DFT results

A-type Sm2O3 | a learned potential, on slabs that it relaxed and DFT didn't | ⟨γ⟩_Wulff (MLIP-relaxed slabs, not DFT-relaxed): 1.03 J m-2 | area fraction of the dominant facet family in the Wulff shape (MLIP-relaxed slabs, no DFT relaxation): 73 % | equilibrium morphology flatness from MLFF-optimised slabs without DFT re-optimisation: 1.14 | Wulff shape elongation (MLIP-relaxed slabs, no DFT relaxation): 1 | Wulff shape sphericity (MLIP-relaxed slabs, no DFT relaxation): 0.87